Within r2SCAN+rVV10, a surface Ti atom (bonded to 5 O, and to N of the adsorbate; 1.5 Å below the adsorbate-free surface's top heavy atom) beside intact adsorbed trimethyl(pyrrolidino)silane on TiO2(001) (anatase, hydroxylated, terminal OH at 4.7 nm⁻²) (surface concentration Γ = 0.78 nm⁻²) (remark: the real surface's full reconstruction is left out; at best metastable, as a reacted form is lower) is found to have a shortest Ti-O bond distance of 1.82 Å, a distance from Ti to its farthest bonded O neighbor of 2.04 Å and a length of the Ti-N bond to the adsorbed species of 2.42 Å.